First-principles data

Q: What does r²SCAN+rVV10 give for the etch step (*N)2SiF2 + HF(g) + H2O(g) → (*N)SiF3 + *NH + H2O(g) (HF breaking the Si-N back bond, with H2O as the proton's relay; once the site has reacted with 1 HF; the site also has a dative bond to *NH2) on (0001) surface of β-Si₃N₄ with 6.0 NH₂ nm⁻² and 6.0 NH nm⁻² (A = 1.50 nm² per surface cell) (remark: not checked against measurements; other bonds change too)?
A: The ΔE (separated reactants → separated products, best site) is -1.63 eV.

Task: estimate the r²SCAN+rVV10//rev-vdW-DF2 result for SiBr(CH₃)₂(ads) → SiBrCH₃(ads) + CH₃(ads) on W(110) (remark: not checked against measurements).
Answer: reaction energy for separately adsorbed reactants and products 0.08 eV